First-principles data

compound	space group	case	method	remark	result
V_O with added H near the a-Al2O3/a-In3GaZn2O8 interface	-	0.6 Å into the amorphous In3GaZn2O8 from interface 2	DFT (r2SCAN)	one site in one model; the glass itself may hold the carrier; the passivant doesn't stay bonded at the defect; the same calculation in HSE06 missed its lab check	(+3/+1) charge transition level above the a-In3GaZn2O8 VBM 1.18 eV
gas-phase dissociation n-C3F7I⁺ → CF3CF2CFI⁺ + F	-	parent molecule: heptafluoro-1-iodopropane	ωB97M-V//ωB97X-D3(BJ)	not checked against measurements	ΔE_diss(0 K) 3.33 eV
α-cristobalite SiO2(101) at a coverage of 4.9 NH2 nm⁻²	-	band of the wag of NH2 bonded to Hf and Si (the higher in wavenumber of 2 such; one mode per cell) at the reacting site after the step N-H* + HfCl4 → N-HfCl3* + HCl, 1.6 nm² cell	DFT (PBEsol)	such values missed their lab check in r2SCAN+rVV10; one of several forms of this termination; the product may have lower forms	harmonic vibrational wavenumber ν̃ 929 1/cm
the reaction Al(CH3)* → Al* + CH3* on Mo(321)	-	-	optB88-vdW//rev-vdW-DF2	this method puts whole depositions too far uphill	energy of reaction with all species adsorbed separately -0.46 eV
isolated Co⁰–Kr⁰ atom pair	-	lowest electronic state found, relative to the separate atoms	scalar-relativistic r2SCAN	not checked against measurements; r2SCAN's free Co atom has a configuration that isn't the lowest in CCSD(T)	interaction energy at a separation of 2.6 Å 0.035 eV; interaction energy at a separation of 2.8 Å -0.011 eV
clean α-Al2O3(0001)	-	etch step *Al + *OH + HF(g) → *Al-F + H2O(g) (HF turning OH into H2O; once the site has reacted with 1 HF), 1.37 nm² cell	r2SCAN+rVV10	a surface atom is also pulled from its site	bond distance of the new Al–F bond in the final state 1.64 angstrom
breaking of the Si–Cl bond in SiH3-Cl by aqueous OH⁻	-	3 further explicit waters, etchant at 1 mol/L, direct path with no adduct	PBE0-D3(BJ)/SMD//B3LYP-D4	this method missed its lab check	ΔG(separated reactants → reactant complex) at 25 °C 32.6 kJ/mol; G(product complex) − G(separated reactants) at 25 °C -85.2 kJ/mol
GaInO4Zn	#10	In vacancy complexed with a substitutional Si impurity at the Ga site, Ga and Zn ordered in rows, charge -2, C1 symmetry, local vibrational mode: the 4th highest of 4, mainly a stretch of O-Si	DFT (r2SCAN)	its lab check passed, but had no case like this	change in harmonic wavenumber when the defect's silicon-28 atom is replaced by silicon-30 -4.1 1/cm; Δω_harm (¹⁶O → ¹⁸O at an O site 1.68 Å from the defect Si) -23.9 1/cm
process e⁻ + IrBr(CO)3 → IrBr(CO)2⁻ + CO (DEA, gas phase)	-	-	B2GP-PLYP-D3(BJ)//ωB97X-D3(BJ)	not checked against measurements	thermodynamic threshold (T = 0 K) -0.65 eV
In_Si in δ-Ni2Si(100) (Ni termination, depth 0.6 Å)	-	axes b < a < c, In relaxes off the site	r2SCAN+rVV10 on rescaled rev-vdW-DF2 geometries	the same calculation in rev-vdW-DF2 missed its lab check on pure metals; run without spin, though it may be magnetic	ΔE_seg (this site minus the equivalent site at 3.5 Å depth) -1.06 eV
Al3Zr	#139	0.2 at.% excess Zr, D023 structure	PBEsol + transition-state theory with r2SCAN vibrations	the same calculation in r2SCAN missed its lab check on diffusion in compounds; a lower path may exist	activation energy for net-transport (non-tracer) diffusion of Al along the c axis at 300 °C 2.35 eV; base-10 logarithm of the net-transport diffusion coefficient of aluminum along [001], as distinct from its tracer value, in cm²/s at 100 °C -33.9; base-10 logarithm of the net-transport diffusion coefficient of aluminum along [001], as distinct from its tracer value, in cm²/s at 300 °C -22.8; base-10 logarithm of the net-transport diffusion coefficient of aluminum along [001], as distinct from its tracer value, in cm²/s at 400 °C -19.7
silyl-transfer reaction TaCl5 + SiH4 → Ta(SiH3)Cl4 + HCl in the gas phase	-	-	ωB97M-V//ωB97X-D3(BJ)	not checked against measurements	enthalpy of reaction at 298 K 117.3 kJ/mol; free enthalpy of reaction ΔrG at 100 °C and 1 bar 110.4 kJ/mol; free enthalpy of reaction ΔrG at 200 °C and 1 bar 108.7 kJ/mol; free enthalpy of reaction ΔrG at 300 °C and 1 bar 106.9 kJ/mol; free enthalpy of reaction ΔrG at 400 °C and 1 bar 105.0 kJ/mol
gas-phase reaction Sn(iBu)Cl3 → SnHCl3 + Me2C=CH2	-	-	transition-state theory on r2SCAN-D4//PBE0-D3(BJ)	not checked against measurements	log10 k_uni (s⁻¹) in the high-pressure limit at 200 °C -14.3; log10 k_uni (s⁻¹) in the high-pressure limit at 300 °C -9.5; log10 k_uni (s⁻¹) in the high-pressure limit at 400 °C -6.1
FeSi-type RuSi	-	Cu interstitial	r2SCAN with HSE06 band edges	an unsure finite-size correction; a lower state may be missing; this method missed its lab check on levels	0–0 transition energy for hole capture starting from charge state 0 0.49 eV; Franck-Condon shift dFC for capture of a hole by a center of charge 0 0.05 eV; emission linewidth at 300 K for hole capture by the 0 charge state 0.12 eV
the reaction CH2NH2* → CH2* + NH2* on Si-terminated Mo3Si(110)	-	-	harmonic transition-state theory on optB88-vdW//rev-vdW-DF2	the same calculation in rev-vdW-DF2 missed its lab check on barriers	decadic logarithm of the forward rate coefficient in s⁻¹ at 200 °C 2.0; decadic logarithm of the forward rate coefficient in s⁻¹ at 300 °C 4.0; decadic logarithm of the forward rate coefficient in s⁻¹ at 400 °C 5.5; log10 kb (s⁻¹ per site, unit coverages) at 300 °C 1.2
outward B diffusion at Ru(0001)	-	1.7 B atoms/nm², from its most stable site up to 2.15 Å deep to that on the surface	r2SCAN+rVV10 on rescaled rev-vdW-DF2 geometries	not checked against measurements	overall energy barrier without zero-point correction 1.11 eV
SiZr2	#140	interstitial Zr, in an open site, not as a dumbbell, lowest such form found	RPBE + dilute-defect thermodynamics with r2SCAN vibrations	not checked against measurements	log10 of the equilibrium defect concentration per lattice site at 400 °C in the stoichiometric crystal -42.0; log10 ceq (per lattice site) at 400 °C, Si-rich by 0.2 at.% -46.7; log10 ceq (per lattice site) at 400 °C, Zr-rich by 0.2 at.% -35.8
clean (111) facet of Cu	-	HfCl4 adsorbed on a full inhibitor layer of 1,3-dimethylimidazol-2-ylidene (bound by IMe → C5H7N2* + ½ H2; 3.4 per nm²), 1.48 nm² cell	rev-vdW-DF2//r2SCAN+rVV10	not checked against measurements; the adsorbed precursor has a lower state, perhaps behind a barrier	E_ads of the molecule (negative = bound) -0.60 eV
1T-IrTe2	-	r2SCAN structure	LAK	without dispersion, so weakly bound layers or chains may lie too far apart	average Fermi velocity 6.55 ×10⁵ m/s
the fourth intermediate in the aqueous cleavage of the Si-N bond of Si(NH2)F2-NH2 (a cluster model of silicon nitride) by water (helped by H3PO4)	-	3 further explicit waters, etchant at 1 mol/L, associative path; at this point: adduct	B3LYP-D4/C-PCM	-	distance between the central Si and the leaving N 1.922 angstrom
AlN(0001) fully covered by NH2 and NH3 in a 3:1 ratio, one per top Al site	-	reaction Mo(cht)(CO)3 → Mo(cht)(CO)2* + CO (Mo(cht)(CO)3 = tricarbonyl(cycloheptatriene)molybdenum), 1.00 nm² cell, gas at 10 Pa	transition-state theory on r2SCAN+rVV10	this method missed its lab check on sticking probabilities; the polar slab has an unscreened field	kB T² d ln k/dT for the reaction from the adsorbed state at 250 °C 1.73 eV; log10 of the frequency factor for reaction of the adsorbed molecule in s⁻¹ at 250 °C 12.8; common logarithm of the forward reaction rate coefficient (per second, from the adsorbed state) at 250 °C -3.9; log10 of the back-reaction rate constant in s⁻¹ at 250 °C 7.2; log10 of the reactive sticking probability at 250 °C -15.8
RuAl(110) (clean surface)	-	surface Ru atom (bonded to 6 Al and 4 Ru, and to Cl of the adsorbate; 0.1 Å above the adsorbate-free surface's top heavy atom; one of 2 alike) beside intact adsorbed SiMe2Cl2, coverage 1.00 per nm²	PBEsol ΔSCF on r2SCAN+rVV10 geometries	its lab check passed, but had no case like this; its calibration, in a metal, may not carry over; at best metastable, as a reacted form is lower	binding energy Eb of the ruthenium 3d5/2 level with respect to the Fermi energy after calibration to one experimental line 278.69 eV
aqueous Si(OH)2F-H + F⁻ reaction (Si–H scission)	-	3 further explicit waters, etchant at 1 mol/L, associative path	DLPNO-CCSD(T)/CBS//B3LYP-D4 plus ωB97M-V/SMD solvation	this method missed its lab check	activation free energy at 25 °C (largest rise from the reactants or any earlier minimum) 82.6 kJ/mol; log10 of the Eyring rate constant per bond (s⁻¹) at 25 °C and 1 M etchant -1.7
gas-phase reaction Y(iPrCp)3 → Y(iPrCp)2 + iPrCp	-	-	a collision-limit estimate on PBE0-D3(BJ)	not checked against measurements	upper-bound log10 k(p→∞) at 200 °C, with k in s⁻¹ -21.0; upper-bound log10 k(p→∞) at 300 °C, with k in s⁻¹ -13.6; upper-bound log10 k(p→∞) at 400 °C, with k in s⁻¹ -8.4